Simulation summary

Cd2Hg2TeSe3 in C2, #5, temperature: 300, mass of: Cd, mass: 200.6 by Boltzmann equation in r2SCAN+rVV10, with Cd's mass set to 200.6 -> off-diagonal share of the phonon thermal conductivity at room temperature from r2SCAN Boltzmann transport with one atomic species assigned a different mass 18.88 %, r2SCAN BTE 4ph share of heat-carrying phonon scattering at room temperature with mass substitution on one element 46.2 %, Λ_50 at room temperature (phonon BTE, r2SCAN, mass of one element changed) 4.5 nm, r2SCAN phonon thermal conductivity in the a direction at room temperature from Boltzmann transport theory with one element's mass artificially altered 0.50 W/m·K, phonon thermal conductivity along the b axis at room temperature from r²SCAN Boltzmann transport calculations with the mass of one atomic species modified 0.54 W/m·K, r²SCAN Boltzmann transport lattice thermal conductivity κ_lat along c at room temperature with an artificial mass for one element 0.48 W/m·K
In8Cu16YB7Se32 in P-4, #81, temperature: 300, mass of: Y, mass: 10.8 by Boltzmann equation in r2SCAN, with Y's mass set to 10.8 -> off-diagonal share of the phonon thermal conductivity at room temperature from r2SCAN Boltzmann transport with one atomic species assigned a different mass 27.60 %, r2SCAN BTE 4ph share of heat-carrying phonon scattering at room temperature with mass substitution on one element 12.2 %, Λ_50 at room temperature (phonon BTE, r2SCAN, mass of one element changed) 59.5 nm, r2SCAN phonon thermal conductivity in the a direction at room temperature from Boltzmann transport theory with one element's mass artificially altered 1.00 W/m·K, phonon thermal conductivity along the b axis at room temperature from r²SCAN Boltzmann transport calculations with the mass of one atomic species modified 1.00 W/m·K, r²SCAN Boltzmann transport lattice thermal conductivity κ_lat along c at room temperature with an artificial mass for one element 1.05 W/m·K
Hf2KN3 in I4/mmm, #139, temperature: 300, mass of: K, mass: 133.0 by Boltzmann equation in r2SCAN, with K's mass set to 133 -> off-diagonal share of the phonon thermal conductivity at room temperature from r2SCAN Boltzmann transport with one atomic species assigned a different mass 1.00 %, r2SCAN BTE 4ph share of heat-carrying phonon scattering at room temperature with mass substitution on one element 6.0 %, Λ_50 at room temperature (phonon BTE, r2SCAN, mass of one element changed) 67.7 nm, r2SCAN phonon thermal conductivity in the a direction at room temperature from Boltzmann transport theory with one element's mass artificially altered 21.09 W/m·K, phonon thermal conductivity along the b axis at room temperature from r²SCAN Boltzmann transport calculations with the mass of one atomic species modified 21.09 W/m·K, r²SCAN Boltzmann transport lattice thermal conductivity κ_lat along c at room temperature with an artificial mass for one element 19.73 W/m·K